r2SCAN predicts that interstitial oxygen in ZB indium phosphide (charge 0, C1 but nearly Cs symmetry, atom: the defect's O, with 1 P and 1 In as neighbours) (remark: the defect has a further local mode, which wasn't calculated) has a ∠P–O–In of 141 degrees.